Calculations on a platinum dopant on a gold site (Pt_Au) in HfAu₂Al (space group Fm3̄m) (site fraction 1/16) with PET-OMat-S (machine-learned potential) yield a substitution energy of -1.0 eV.
With r2SCAN+SOC, we obtain for a hafnium dopant on a titanium site (Hf_Ti) in TiCoSi (space group P6̄2m) (site fraction 1/9) a substitution energy of 0.1 eV.